DFT results

## RuTa5 [P4/mmm, #123], (110) facet, 11.3 Å thin film
BLYP results
remark: doubtful: it includes the strain energy of another functional's geometry
surface energy: 1.91 J/m2

## Al4CuTi2 [R3m, #160], (11-20) facet, 7.0 Å thin film
vdW-DF3-opt1 results
remark: doubtful: it includes the strain energy of another functional's geometry
surface energy: 1.46 J/m2

## Nb4O5 [P42/nmc], (001) surface, 9.6 Å film
PET-OMat-S (machine-learned potential) results
surface energy: 1.66 J/m2

## Cu2TlKCl4 [I222, #23], (010) facet, 11.0 Å thin film
r²SCAN results
surface energy: 0.20 J/m2

## Bi2OSF2 [Pmc2_1, #26], (110) facet, 6.9 Å thin film
HISS+SOC results
remark: doubtful: it includes the strain energy of another functional's geometry
surface energy: 0.26 J/m2

## Ti8N3O2 [C2/m, #12], (110) facet, 5.0 Å thin film
MACE-MPA-0 (machine-learned potential) results
surface energy: 1.89 J/m2

## CdPd [P4/mmm, #123], (110) facet, 10.6 Å thin film
r²SCAN results
surface energy: 1.14 J/m2

## Al3IrHf3Si2 [P-62m, #189], (10-10) facet, 11.3 Å thin film
r²SCAN+D3(BJ) results
surface energy: 1.91 J/m2